DFT results

## monoclinic BiSbTe3 [Cm]
r²SCAN+D3(BJ) results
electron effective mass: 0.12 m_e

## orthorhombic In2AlPAs2 [Imm2], +1.5% shear strain between [010] and [001]
optB86b-vdW results
electron effective mass: 0.05 m_e

## InAlO3 [P63/mmc], at 4.5 GPa
PBE+D3 results
electron effective mass: 0.27 m_e

## rhombohedral CuAlAsCl [R3m], +2.4% biaxial strain in the (0001) plane, other dimensions held
GGA-PBEsol results
electron effective mass: 0.18 m_e

## hexagonal In2PCl [P-6m2]
rev-vdW-DF2 results
remark: doubtful
electron effective mass: 0.63 m_e

## hexagonal In2GaAlO6 [P-6m2], +1.6% uniaxial strain along [0001], other dimensions held
SCAN results
electron effective mass: 0.24 m_e

## orthorhombic YGa3InN5 [Imm2]
r²SCAN results
electron effective mass: 0.37 m_e

## monoclinic AlSc4InN6 [C2/m]
GGA-PBEsol results
electron effective mass: 0.40 m_e

## rhombohedral Sc2GaAlO6 [R3]
GGA-PBEsol results
electron effective mass: 2.34 m_e

## In3GaSe4 [P3m1]
r²SCAN+D3(BJ) results
electron effective mass: 0.11 m_e

## hexagonal Li3P (lithium phosphide) [P6/mmm]
GLLB-SC results
electron effective mass: 0.43 m_e

## tetragonal HfZrGe2O8 [I-4], +1.6% biaxial strain in the (001) plane, other dimensions held
GGA-PBEsol results
electron effective mass: 0.76 m_e